Calculated properties

According to r2SCAN+rVV10, a free-standing (0001) film of 6 cation layers cut from α (corundum, R-3c) Ga2O3 (indexed on a 5.0 × 5.0 × 13.4 Å cell, bare) (remark: not checked against measurements) has an interlayer spacing between cation layers 1 and 2 (numbered from the surface, averaged over both faces) of 1.780 Å, an interlayer spacing between cation layers 2 and 3 (numbered from the surface, averaged over both faces) of 2.295 Å and an interlayer spacing between cation layers 3 and 4 (numbered from the surface, averaged over both faces) of 2.281 Å. At the scalar-relativistic r2SCAN level, the rubidium–yttrium neutral-atom pair in isolation (zero of energy at infinitely separated atoms, lowest electronic state obtained) (remark: not checked against measurements) shows an energy relative to the separated atoms at R = 1.3 Å of 66.93 eV, an energy relative to the separated atoms at R = 1.4 Å of 46.94 eV, an energy relative to the separated atoms at R = 1.5 Å of 33.27 eV, an energy relative to the separated atoms at R = 1.6 Å of 23.75 eV, an energy relative to the separated atoms at R = 1.8 Å of 12.14 eV and an energy relative to the separated atoms at R = 2 Å of 6.183 eV. According to LC-ωPBE-D3(BJ)/SMD//B3LYP-D4, the aqueous HF + Si(OH)3(OP(O)(OH)2) reaction that gives P(O)F(OH)2 + Si(OH)4 (1 mol dm⁻³ in pure water, undissociated forms, no explicit solvent) (remark: checked against only a few measurements; the continuum hydrates HF too weakly) has a reaction free energy at 25 °C of -12.0 kJ mol⁻¹. According to CCSD(T)//ωB97X-D3(BJ), dissociative electron attachment to gas-phase AlCl2(SH) producing AlCl2⁻ and SH (remark: not checked against measurements) has a thermochemical reaction threshold ΔE(0 K) of 1.66 eV.